{"formula": "Rh(acac)3* decomposition to Rh(CH3C(O)CHC(CH2)O)(acac)2* and H* over Rh(211)", "case": "acac: acetylacetonate", "xc": "RPBE//rev-vdW-DF2", "remark": "this method puts whole depositions too far uphill", "reaction energy relative to isolated adsorbed species, without coadsorbate interactions [eV]": -0.10}
{"formula": "antimony-doped ZrO2 in the polar Pca2_1 phase, Sb on 6.25% of cation sites with compensating V_O on 1.56% of O sites", "case": "zero stress, single Zr30Sb2O63 SQS, single domain, axis 1 ∥ long axis, axis 3 ∥ P (fluorite reference)", "xc": "LDA", "remark": "not checked against measurements", "C44 [GPa]": 83, "C55 [GPa]": 86, "C66 [GPa]": 116}
{"formula": "HfCp(NMe2)3 adsorbed on Si(110), with one H on each top Si atom", "case": "coverage 0.80 per nm², intact", "xc": "r²SCAN+rVV10", "E_def(surface) [eV]": 0.01, "distortion energy of the adsorbate, E_dist,ads [eV]": 0.04, "adsorbate-slab interaction energy, excluding deformation energies [eV]": -0.62, "nonlocal correlation contribution to the adsorption energy (dispersion) [eV]": -0.50}
{"formula": "the gas-phase ion-pair formation e⁻ + SiH3F → SiH2F⁺ + H⁻ + e⁻", "xc": "ωB97M-V//ωB97X-D3(BJ)", "remark": "not checked against measurements", "minimum energy thermochemically required for the reaction at 0 K [eV]": 11.20}
{"formula": "antipolar orthorhombic (Pbca) Hf0.5Zr0.5O2 with Gd on 6.25% of the cation sites, Ce on 3.12% of the cation sites and compensating vacancies on 1.56% of the O sites", "case": "stress-free, one quasi-random Zr15Hf14Gd2CeO63 cell", "xc": "LDA", "remark": "not checked against measurements", "energy difference from the polar Pca2_1 phase, E − E(Pca2_1) [meV per formula unit]": -7.7}
{"formula": "α-cristobalite SiO2(101) with 4.9 single Si-OH groups per nm²", "case": "reaction Ga-O-H* + Hf(NMe2)4 → Ga-O-Hf(NMe2)3* + HNMe2 (next cycle's ligand exchange; following O-H* + GaMe3 → O-GaMe2* + CH4 and then O-GaMe2* + H2O → O-GaMe(OH)* + CH4 and then O-GaMe(OH)* + H2O → O-Ga(OH)2* + CH4; the grafted Ga is bonded to one O and one OH of the surface), 1.63 nm² surface cell", "xc": "ωB97M-V//r²SCAN+rVV10", "remark": "not checked against measurements; other bonds change too", "E_rxn (separated products vs. separated reactants) [eV]": -1.32, "ΔE_rxn from the separated reactants to the adsorbed products, prior to desorption [eV]": -3.08, "energy cost of desorbing the gaseous product from the surface [eV]": 1.76}
{"formula": "4H-SiC", "sg": "P63mc", "case": "Al on Si's site next to interstitial H, 4H polytype, charge -1, spin 1/2, on the quasi-cubic site of Si, about Cs symmetry, nucleus: C with 4 Si at 1.88 to 1.91 Å, 2.3 Å from the atom with the most spin", "xc": "HSE06", "remark": "this charge is never the stable one", "smallest-magnitude principal value of the ¹³C hyperfine tensor [MHz]": 13.6, "intermediate-magnitude principal value of the ¹³C hyperfine tensor [MHz]": 13.8, "¹³C hyperfine principal value Azz (largest in magnitude) [MHz]": 25.2, "core contribution to A_iso(¹³C) [MHz]": -3.06}
{"formula": "isolated Ni atom adsorbed on the basal plane of single-layer 1T-HfS2", "xc": "HSE06+D3(BJ)//r²SCAN+rVV10", "remark": "the same calculation in r2SCAN+rVV10 missed its lab check on metal adatoms", "Eb of the adatom relative to the free atom (negative = bound) [eV]": -3.345}
{"formula": "wurtzite ZnO", "sg": "P63mc", "case": "Os on Zn's site, charge +2, atom: O with 1 Os at 1.91 Å and 3 Zn at 2.06 to 2.11 Å, 1.9 Å from the defect", "xc": "r²SCAN ΔSCF", "remark": "such values missed their lab check", "binding-energy shift of the O 1s photoemission peak from its position in the defect-free material [eV]": 1.71, "O 1s BE shift due to initial-state effects, relative to the perfect lattice [eV]": 2.01, "final-state contribution to the O 1s core-level shift relative to the perfect crystal [eV]": -0.30}
{"formula": "gas-phase ion-pair formation e⁻ + n-C3F7OCF=CF2 → CF3CF2CFOCFCF2⁺ + F⁻ + e⁻", "case": "parent molecule: perfluoro(propyl vinyl ether)", "xc": "r²SCAN-D4//ωB97X-D3(BJ)", "remark": "not checked against measurements", "minimum energy thermochemically required for the reaction at 0 K [eV]": 9.68}
{"formula": "non-crystalline In-Zn oxide of metal composition In:Zn = 1:5", "case": "H atom (neighbours In at 1.74 Å (which has 4 O), In at 2.35 Å (4 O); nearest O at 2.85 and 2.97 Å) at an O vacancy holding two H (charge 0; as two H on metals; the missing O was bonded to 3 In; nearest metals In at 2.0 Å, In at 2.3 Å, In at 2.8 Å, Zn at 3.5 Å and Zn at 3.6 Å)", "xc": "r2SCAN", "remark": "such values missed their lab check, which had only other elements; a learned potential made the glass", "²H quadrupole coupling C_Q (eQV_zz/h) [MHz]": 0.064, "EFG tensor asymmetry": 0.12}
{"formula": "amorphous HfO2 with 6.7 OH per nm², carrying the product of O-H* + RuO4 → O-RuO3(OH)*", "case": "H2 adsorbed, lateral cell area 1.19 nm², under 10 Pa of gas", "xc": "transition-state theory on r²SCAN+rVV10", "remark": "not checked against measurements; one patch of a glass that a learned potential made", "log₁₀ of the equilibrium fractional surface coverage of the undissociated molecule at 250 °C, reactions excluded": -7.1}
{"formula": "gallium on the nitrogen site in freestanding monolayer h-BN", "xc": "rev-vdW-DF2", "remark": "such values missed their lab check", "trap level Et − Ev (0/+1) [eV]": 0.87, "(+1/0) transition level referenced to vacuum [eV]": -5.10, "trap level Et − Ev (-1/0) [eV]": 3.81, "(0/-1) transition level referenced to vacuum [eV]": -2.17}
{"formula": "a-In–Ga–Zn–O with cation ratio In:Ga:Zn = 2:1:3", "case": "In atom (with a share of the trapped electrons; neighbours O at 2.05, 2.10, 2.17 and 2.28 Å; nearest metal In at 2.76 Å; 2.39 Å from the defect) at an O vacancy holding one H (charge -1; as H on metal; the missing O was bonded to 1 In and 2 Zn; nearest metals Zn at 1.9 Å, Zn at 2.2 Å, In at 2.4 Å, In at 2.8 Å and Zn at 3.1 Å)", "xc": "r2SCAN", "remark": "a learned potential made the glass; it may ionize in a larger cell; metals trap two of the electrons, and in HSE06 such forms are almost never as stable as charge +1", "ns(defect) − ns(no defect) within the same atom's sphere": 0.10}
{"formula": "pair of neutral Na and Rb atoms in vacuum", "case": "pair energy minus the sum of the isolated-atom energies, lowest state found", "xc": "scalar-relativistic r²SCAN", "remark": "not checked against measurements", "interaction potential at an internuclear distance of 0.5 Å [eV]": 858.7, "interaction potential at an internuclear distance of 0.6 Å [eV]": 502.5, "interaction potential at an internuclear distance of 0.7 Å [eV]": 296.4, "interaction potential at an internuclear distance of 0.8 Å [eV]": 182.3, "interaction potential at an internuclear distance of 0.9 Å [eV]": 118.2, "interaction potential at an internuclear distance of 1 Å [eV]": 80.58}
{"formula": "Si0.5Ge0.5(100)-(2×1), with one H on each dimer atom", "case": "etch step (*Ge)2(*SiH)GeH + H2O(g) → (*Ge)(*SiH)GeH(OH) + *GeH (H2O breaking the Ge-Ge back bond), 1.22 nm² cell", "xc": "r²SCAN+rVV10", "remark": "one random arrangement of the alloy", "germanium-oxygen distance in the transition-state geometry, for the bond that forms [Å]": 1.93, "germanium-hydrogen distance in the transition-state geometry, for the bond that forms [Å]": 1.84, "O-H separation at the saddle point (bond broken in the reaction) [Å]": 1.18, "r‡(Ge-Ge), bond cleaved in the reaction [Å]": 3.48, "ω_imag at the TS, lower bound on its absolute value [cm^-1]": 654}
{"formula": "Sr-doped tetragonal (P42/nmc) ZrO2 with Sr on 3.12% of cation sites and compensating vacancies on 1.56% of O sites", "case": "epitaxially strained to the (111) plane of the polar phase at +1% biaxial strain, in its own lowest-energy orientation, single Zr31SrO63 SQS", "xc": "r²SCAN+rVV10", "remark": "not checked against measurements", "shortest lattice parameter of the pseudocubic cell [Å]": 5.118, "length of the middle pseudocubic axis [Å]": 5.122, "longest pseudocubic lattice constant [Å]": 5.228}
{"formula": "amorphous InGaZnO4 of low density (5.53 g/cm³)", "case": "O atom (neighbours Zn at 2.09 Å (which has 4 O), In at 2.28 Å (6 O), In at 2.30 Å (6 O), In at 2.40 Å (5 O), In at 2.46 Å (5 O); H at 2.10 Å; 2.1 Å from the defect) with the most spin in its sphere at interstitial H (charge 0; as H on metal; nearest metals Zn at 1.8 Å, In at 2.2 Å, In at 3.0 Å, Zn at 3.1 Å and Zn at 3.3 Å)", "xc": "HSE06 on r²SCAN geometries", "remark": "a learned potential made the glass; the structure isn't a minimum in HSE06; this form is never the stable one in HSE06", "¹⁷O isotropic hfcc [MHz]": -70.0, "smallest-magnitude ¹⁷O A-tensor principal component [MHz]": -19.0, "¹⁷O hyperfine principal value (intermediate in magnitude) [MHz]": -19.0, "¹⁷O hyperfine coupling Azz (largest-magnitude principal value) [MHz]": -172}
{"formula": "gas-phase dissociative electron attachment e⁻ + 2-C5F8 → CF3CCCF2CF2⁻ (rearranged) + F", "case": "parent molecule: octafluoro-2-pentyne", "xc": "PBE0-D3(BJ)//ωB97X-D3(BJ)", "remark": "not checked against measurements", "minimum energy thermochemically required for the reaction at 0 K [eV]": 2.36}
{"formula": "clean MgO(100) surface", "case": "etch step CF3I(g) → CF3 (on 2 Mg and 1 O) + I (on 2 Mg) (CF3I breaking its C-I bond), 1.41 nm² surface cell", "xc": "transition-state theory on rev-vdW-DF2//r²SCAN+rVV10", "remark": "not checked against measurements; a lower path may exist", "base-10 logarithm of the reaction rate in s⁻¹ per unoccupied site, starting from the gaseous reactant at 1 Torr and 25 °C": -27.8, "base-10 logarithm of the reaction rate in s⁻¹ per unoccupied site, starting from the gaseous reactant at 1 Torr and 250 °C": -15.3, "base-10 logarithm of the reaction rate in s⁻¹ per unoccupied site, starting from the gaseous reactant at 1 Torr and 600 °C": -8.4, "common logarithm of the rate coefficient in s⁻¹ for crossing the barrier from the adsorbed state at 25 °C": -21.1, "common logarithm of the rate coefficient in s⁻¹ for crossing the barrier from the adsorbed state at 250 °C": -6.6, "common logarithm of the rate coefficient in s⁻¹ for crossing the barrier from the adsorbed state at 600 °C": 1.1}
{"formula": "aluminum monovacancy on the mixed aluminum–ruthenium termination of Os2Al3-type Ru2Al3(112)", "case": "lowest-energy termination, no surface reconstruction", "xc": "RPBE", "remark": "the same calculation in r2SCAN missed its lab check on pure metals' adatoms; this ideal face wouldn't be stable in equilibrium; uses lower magnetic states in which it wasn't relaxed", "hopping barrier along [-110] [eV]": 1.00, "Q∥ (E_f + Em) for diffusion parallel to [-110], stoichiometric crystal at 300 °C [eV]": 1.87, "migration barrier along [-110] relative to the lowest metastable state on the path [eV]": 0.34, "energy barrier to migration at right angles to [-110] [eV]": 1.93, "activation energy for diffusion perpendicular to [-110] (formation + migration), stoichiometric crystal at 300 °C [eV]": 2.80}
{"formula": "the 180° domain wall on (10-10) in wurtzite Ga0.667In0.333N", "case": "the zigzag inversion boundary IDB*, one random arrangement of 216 sites", "xc": "HSE06 on r²SCAN+rVV10 geometries", "remark": "not checked against measurements", "areal energy density of the domain wall [mJ/m²]": 256, "average Peierls-type barrier for one-step motion of a flat domain wall [mJ/m²]": 541}
{"formula": "B-O bond breaking by aqueous HCl etchant in a B(OH)2-OSi(OH)3 cluster model of BSG (borosilicate glass)", "case": "3 more waters included explicitly, 1 mol dm⁻³ etchant with its components already associated, proceeds associatively", "xc": "r²SCAN-D4/SMD//B3LYP-D4", "remark": "this method missed its lab check; the change with temperature is unreliable", "common logarithm of the transition-state theory (TST) rate per bond per second with 1 molar pre-associated etchant at 80 °C": -2.6}
{"formula": "surface reaction Al(CH3)3F_ads → Al(CH3)3_ads + F_ads on single-crystal Mo(111)", "xc": "r²SCAN+rVV10//rev-vdW-DF2", "remark": "this method puts whole depositions too far uphill", "reaction energy relative to isolated adsorbed species, without coadsorbate interactions [eV]": -1.25}
{"formula": "gas-phase reaction Ge(NMe2)2 → Ge(NMe2) + NMe2", "xc": "ωB97M-V//PBE0-D3(BJ)", "remark": "not checked against measurements", "bond dissociation enthalpy, ΔH_298 [kJ/mol]": 282.4, "reaction Gibbs free energy at 298 K and 1 bar [kJ/mol]": 227, "reaction Gibbs free energy at 500 K and 1 bar [kJ/mol]": 188, "reaction Gibbs free energy at 700 K and 1 bar [kJ/mol]": 151}
{"formula": "non-crystalline In-Ga oxide of metal composition In:Ga = 3:1", "case": "13 non-hydroxyl O atoms (those within 4 Å of the defect) at interstitial H (charge -1; as a hydroxyl; nearest metals Ga at 2.4 Å, Ga at 2.5 Å, In at 2.7 Å, Ga at 2.8 Å and In at 3.0 Å)", "xc": "r2SCAN", "remark": "not checked against measurements; a learned potential made the glass; it may ionize in a larger cell; metals trap two of the electrons, and in HSE06 such forms are almost never as stable as charge +1; includes a lasting rearrangement of the glass; without the cell's charged background, about 0.2 eV higher per unit of positive charge", "average defect-induced change in the initial-state O 1s binding energy of the same atoms [eV]": -0.19}
{"formula": "fluorine substituting for oxygen in amorphous indium gallium zinc oxide (In:Ga:Zn = 1:2:1)", "case": "O site with Ga–O = 1.84 Å, Zn–O = 1.92 Å and In–O = 2.10 Å before defect formation", "xc": "HSE06", "remark": "a learned potential made the glass; not checked against measurements; one site in one model", "V_O filling energy per ½F2 (charge 0 vacant, +1 occupied, εF at the CBM, negative if energy is released) [eV]": -4.41, "V_O filling energy per ½F2 (charge +2 vacant, +1 occupied, εF at the CBM, negative if energy is released) [eV]": -4.49}
{"formula": "GaN (wurtzite), Y content 33.3% of cation sites", "case": "(0001) film, εxx = εyy = +2%, single SQS cell (Ga32Y16N48)", "xc": "LDA", "remark": "not checked against measurements", "open-circuit LA velocity along c, vL^D [km/s]": 6.43}
{"formula": "the gas-phase ion-pair formation e⁻ + CFI3 → CI3⁺ + F⁻ + e⁻", "xc": "ωB97M-V//ωB97X-D3(BJ)", "remark": "not checked against measurements", "minimum energy thermochemically required for the reaction at 0 K [eV]": 8.47}
{"formula": "protolysis reaction IrF6(g) + CH3CH(CH3)OH(g) → Ir(CH3CH(CH3)O)F5(g) + HF(g)", "xc": "transition-state theory with Eckart tunneling on r²SCAN-D4//ωB97X-D3(BJ)", "remark": "the same calculation in ωB97M-V missed its lab check on rates; strong spin-orbit coupling is left out", "log10 of the bimolecular rate constant in cm³/(molecule·s) at 100 °C (high-pressure limit)": -31.2, "log10 of the bimolecular rate constant in cm³/(molecule·s) at 200 °C (high-pressure limit)": -27.4, "log10 of the bimolecular rate constant in cm³/(molecule·s) at 300 °C (high-pressure limit)": -24.9, "log10 of the bimolecular rate constant in cm³/(molecule·s) at 400 °C (high-pressure limit)": -23.1}
{"formula": "CaRh3B2", "sg": "P6/mmm, hexagonal", "case": "r2SCAN-relaxed structure", "xc": "r2SCAN", "product of bulk resistivity and electron mean free path for current along a, with constant mean free path [×10⁻¹⁶ Ω m²]": 28.1, "product of bulk resistivity and electron mean free path for current along c, with constant mean free path [×10⁻¹⁶ Ω m²]": 16.6, "product of bulk resistivity and electron mean free path ρ0λ (constant λ, conductivity averaged over directions) [×10⁻¹⁶ Ω m²]": 22.8}
{"formula": "HfCp(NMe2)3 adsorbed on diamond(100)-(2×1), with one H on each dimer atom", "case": "undissociated, 0.99 molecules/nm²", "xc": "RPBE-D3//r²SCAN+rVV10", "remark": "not checked against measurements", "ΔE_ads (negative means binding) [eV]": -0.72}